HSE06 on r2SCAN geometries predicts that an O atom (bonded to 2 In and 1 Ga; 2.14 Å from the defect) at interstitial H (charge -1; as a hydroxyl; nearest metals Ga at 2.7 Å, In at 2.7 Å, In at 2.8 Å, In at 2.9 Å and In at 3.1 Å) in non-crystalline In–Ga–Zn oxide with [In]:[Ga]:[Zn] = 2:2:1 (remark: such values missed their lab check; a learned potential made the glass; metals trap two of the electrons, and in HSE06 such forms are almost never as stable as charge +1) has a ¹⁷O NMR quadrupolar coupling parameter C_Q of 5.61 MHz.
transition-state theory on HSE06-D3(BJ)//r2SCAN+rVV10 gives WCl5 adsorbed on a full inhibitor layer of (dimethylamino)trimethylsilane (bound by SiMe3(NMe2) + H* → SiC3H9* + C2H7N; 2.7 per nm²), less one molecule per cell, on amorphous Al$_{2}$O$_{3}$ with 7.2 OH per 100 Å² of surface (in-plane cell area 1.11 nm², pressure of the gas 10 Pa) (remark: not checked against measurements; one patch of a glass that a learned potential made; the slab has a lower form; with estimated vibrations) a log10(equilibrium coverage) of the molecularly adsorbed species at 400 °C, as a fraction of sites and with reactions neglected of -2.1.
ωB97X-D3(BJ) gives gaseous CoCl(NH2) (name: amidochlorocobalt) a Hirshfeld atomic charge of Co of 0.48 e, a Hirshfeld atomic charge of Cl of -0.33 e, an amido ligand charge (Hirshfeld) of -0.16 e, a Hirshfeld spin population on the Co atom of 2.71, a Hirshfeld spin population on the Cl atom of 0.06 and an amido ligand spin population (Hirshfeld) of 0.23.
DFT (PBEsol) predicts that TiN(001)/a-HfO$_{2}$/TiN(001) stack with an interstitial O (1.7 Å from the outermost electrode layer at interface 1, areal density 8.6×10¹³ cm⁻²) (remark: one site in one model; the defect moves or rebonds away from this site; includes a wider rearrangement of the stack; only its sign was checked against measurements) has a change in electron barrier height, ΔΦ$_{B}$,n (positive = higher EWF) of 0.23 eV.